orthorhombic CsPbBr3 [Pnma], (010) surface, 9.1 Å film by PBEsol+D3(BJ) => valence band maximum below the vacuum level 5.90 eV [measured: CsPbBr3 (orthorhombic perovskite, Pnma): ionisation energy = 5.3 eV (polycrystalline film, measured in air, photoelectron spectroscopy in air)]
AlN$_{3}$Sc$_{2}$ [Immm, No. 71], neutral point defect V$_{Sc}$, 30-atom simulation cell, with respect to the elemental phases by DFT-PBE => formation energy E$_{f}$ 8.63 eV
PbSeSnTe [P4/nmm, No. 129], (100) surface, 4.4-Å-thick slab by DFT (LDA) => CBM depth below vacuum 3.71 eV
rammelsbergite (As$_{2}$Ni), (100) surface, 11.8-Å-thick slab by DFT-PBEsol => electron work function 4.79 eV
InO$_{4}$ScZn [R3m, No. 160], neutral point defect Zn$_{i}$, 28-atom simulation cell, with respect to the elemental phases by DFT-PBEsol => formation energy E$_{f}$ 3.27 eV
V2AlC MAX phase [P63/mmc], P substituting for C, 1 in 8 by DFT (LDA) (remark: doubtful: it includes the strain energy of another functional's geometry) => ΔE$_{sub}$ 1.95 eV
GeO$_{4}$Zr [C2/m, No. 12], (100) surface, 11.2-Å-thick slab by DFT-r2SCAN => γ$_{surf}$ 0.67 J m-2
GaIn$_{3}$S$_{2}$Se$_{2}$ [P3m1, No. 156], point defect Ge$_{In}$ (next to 1 Ga and 3 S), 8.33% Ge substitution by HSE03 => theoretical largest spacing between adjacent energy levels near the Fermi level 0.526 eV, theoretical HOMO-LUMO gap 0.000 eV
GaInO$_{3}$ [R32, No. 155], neutral point defect H$_{i}$, 40-atom simulation cell, with respect to the elemental phases by DFT-r2SCAN => formation energy E$_{f}$ 1.64 eV
O$_{2}$Sn, slab cut parallel to the (100) plane, thickness ≈ 7 Å, Se substituted for the outermost O by DFT-PBEsol => electron work function 4.72 eV
Mg2CdZnSO3 [Pm] by DFT-r2SCAN (remark: doubtful: it includes the strain energy of another functional's geometry) => enthalpy of mixing ΔH$_{mix}$ from the Pm end members Mg$_{2}$CdZnO$_{4}$ and Mg$_{2}$CdZnS$_{4}$ 23.40 meV per atom
Mg$_{3}$SSe$_{2}$ [P3m1, No. 156] by DFT-PBEsol => cell volume per atom 24.9 Å^3/atom
C$_{3}$Hf$_{4}$N [Pm$\bar{3}$m, No. 221], point defect Se$_{C}$, 1 in every 12 substituted by DFT-PBEsol => electronic DOS in a window of about ±0.4 eV centered on the Fermi energy 0.192 states/eV per atom
Ca$_{3}$O$_{4}$Sr [R$\bar{3}$m, No. 166], (11$\bar{2}$0) surface, 3.4-Å-thick slab by DFT-PBEsol => CBM depth below vacuum 1.40 eV
O$_{6}$Ti$_{5}$Zr [P$\bar{6}$, No. 174] by MACE-MPA-0 (machine-learned potential) => Hill shear modulus 54.26 GPa, polycrystalline Young's modulus (Hill) 147.8 GPa, Γ-point frequency of the computational cell's topmost phonon branch 423.3 cm-1, enthalpy of mixing ΔH$_{mix}$ from the P$\bar{6}$2m end members TiO and ZrO 7.869 meV per atom
Co$_{3}$Fe$_{3}$InIr [Pmmm, No. 47] by SevenNet-l3i5 (machine-learned potential) => Γ-point frequency of the computational cell's topmost phonon branch 263.8 cm-1
Sn4As3 [R-3m] by DFT-r2SCAN => lattice constant a 4.110 Å, unit-cell edge length c 36.43 Å [measured: a = 4.09, c = 36.06 Å (laitakarite type)]
AsCa$_{2}$Cl [P3m1, No. 156], point defect Ag$_{Ca}$ (6-fold site), (0001) biaxial strain ε$_{∥}$ = +1.5% (ordered-cell indexing), 1 of 18 sublattice sites by DFT-PBEsol => largest on-site spin moment 0.075 μB
rutile-type ZrO2 [P42/mnm] by RPBE (remark: doubtful: it includes the strain energy of another functional's geometry) => ΔE$_{f}$ -3.23 eV per atom [measured: ZrO2 (phase not stated): formation enthalpy = -1101.3 kJ/mol (298 K)]
GeSb$_{4}$SnTe$_{8}$ [Cm, No. 8] by PBE+D3(BJ) => cell volume per atom 30.8 Å^3/atom
AsH$_{5}$O$_{10}$P$_{2}$ [P$\bar{1}$, No. 2] by DFT-r2SCAN (remark: doubtful: it includes the strain energy of another functional's geometry) => enthalpy of mixing ΔH$_{mix}$ from the P$\bar{1}$ end members H$_{5}$As$_{3}$O$_{10}$ and H$_{5}$P$_{3}$O$_{10}$ -56.14 meV per atom
C$_{2}$CrTi [R$\bar{3}$m, No. 166], (11$\bar{2}$0) surface, 8.8-Å-thick slab by BLYP => electronic DOS in a window of about ±0.2 eV centered on the Fermi energy 0.489 states/eV per atom
ZrTi3O8 [Cm], neutral Ti vacancy (site 2 of 3), 36-atom cell, from the pure elements by SevenNet-0 (machine-learned potential) => formation energy E$_{f}$ 12.96 eV
HfS$_{8}$SnZr$_{2}$ [C2/m, No. 12], neutral point defect S$_{i}$, 24-atom simulation cell, with respect to the elemental phases by DFT-PBE => formation energy E$_{f}$ 0.53 eV